First-principles data

| formula | symmetry | system | functional | remark | result |
|---|---|---|---|---|---|
| Gd2O2Se | P-3m1 | (11-20) face, 5.8 Å film | MACE-MPA-0+D3(BJ) (machine-learned potential) | - | specific surface energy 1.49 J/m² |
| Fe5B2Si | I4/mcm | point defect Mn(Fe) (4-fold site), 10% Mn | SCAN | - | DOS within ~0.4 eV of E_F 0.568 states/eV per atom; spin polarization around the Fermi energy -32.40 %; total spin moment m_s of the cell 19.71 μB; largest local magnetic moment (spin contribution) 2.391 μB |
| GaAlB2N4 | Cm | point defect Mg(Ga), 1 in 4 | PBE+D3(BJ) | doubtful: it includes the strain energy of another functional's geometry | ΔE_sub 1.24 eV |
| B2NP | R3m | - | PET-OMat-S (machine-learned potential) | - | cell volume per atom 8.8 Å3/atom |
| GeSi2N4 | P21/m | (010) face, 5.9 Å film | HSE06@PBE | - | CBM depth below vacuum 4.10 eV |
| HfRe2 | P63/mmc | - | PBEsol | - | E_f -0.37 eV/atom |
| YHO2 | Pmn21 | - | r2SCAN | doubtful: it includes the strain energy of another functional's geometry | E_f -2.88 eV/atom |
| CsMnSb | P4/nmm | neutral point defect Vac(Sb), 24-atom cell, from the pure elements | PBEsol | - | defect formation energy 3.35 eV |
| LaScTiBiO6 | Pm | - | LDA | doubtful | DOS within ~0.4 eV of E_F 0.046 states/eV per atom |
| GeSi3 | P3m1 | In substituting for Si (site 8 of 12), 1 in 48 | SevenNet-0 (machine-learned potential) | - | ΔE_sub 0.80 eV |
| HfTaO4 | P4/mmm | - | PW91 | - | DOS within ~0.2 eV of E_F 0.717 states/eV per atom |
| NaBiCl4 | C2/m | - | PBE+D3(BJ) | - | cell volume per atom 28.1 Å3/atom |
| β-Li3AsO4 | - | point defect N(O) (site 3 of 3), 1 in 16 | PBEsol | - | total spin moment m_s of the cell 1 μB; largest local magnetic moment (spin contribution) 0.537 μB |
| perovskite KMgF3 | - | neutral point defect Vac(K), 40-atom cell, from the pure elements | AM05 | doubtful: it includes the strain energy of another functional's geometry | defect formation energy 6.67 eV |
| Fe2CoNi | Pmmm | (110) face, 4.0 Å film | PBEsol | - | net magnetization 1.97 μB/atom |
| TiGeSi | F222 | (110) face, 8.4 Å film | BLYP | - | DOS within ~0.2 eV of E_F 0.569 states/eV per atom |
| CdBiO2Cl | - | neutral point defect Vac(Bi) in a sheet, 20-atom cell | PBEsol | - | computed max. energy gap near E_F 2.196 eV; computed HOMO-LUMO energy gap ΔE_HL 0.041 eV |
| GeSi5 | Imm2 | (010) face, 17.4 Å film, hydrogen-capped | PBE | - | VBM depth below vacuum 4.54 eV |
| SrTa2NbC6 | Cm | - | PET-MAD-S 1.6 (machine-learned potential) | - | cell volume per atom 12.5 Å3/atom |
| LaYCuO4 | I4mm | neutral La vacancy, 35-atom cell, from the pure elements | PBEsol | - | defect formation energy 12.74 eV |
| Heusler FeCo2Ge | Fm-3m | (110) surface, 8.0 Å film | PBEsol | - | ⟨d_NN⟩ 2.389 Å; film thickness t from the outermost nuclear positions 6.280 Å; shortest interatomic distance 2.339 Å |
| TiCu | P4/mmm | (110) face, 9.3 Å film | PBE | - | electron work function 3.84 eV |
| tetradymite-type Sb2SeTe2 | - | - | PET-OMat-S+D3(BJ) (machine-learned potential) | - | E_f -0.20 eV/atom |
| AlNbO4 | Pbcn | (010) surface, 11.3 Å film | PBEsol | - | CBM depth below vacuum 4.09 eV |